tetragonal MgGa2SiAs4 (I-42m), Mg monovacancy
functional: DD-RSH-CAM
transition level above valence band (-1/-2): 0.77 eV
transition level below conduction band (-1/-2): 0.94 eV

triclinic CaSn2F6 (P-1), (011) slab, SnF termination above F, F and CaF, from the bulk band edges
functional: hybrid DFT (HSE06)
ionization potential: 6.87 eV

CsYCdSe3 (Cmcm), Mg on Y's site
functional: r2SCAN+rVV10 with HSE06 band edges
unpaired electrons (charge +1): 0.00
unpaired electrons (charge 0): 1
unpaired electrons (charge -1): 0.00

alpha-LaSc3(BO3)4, (001) slab, 2 O termination above Sc, from the bulk band edges
functional: hybrid DFT (HSE06)
electron affinity: 1.47 eV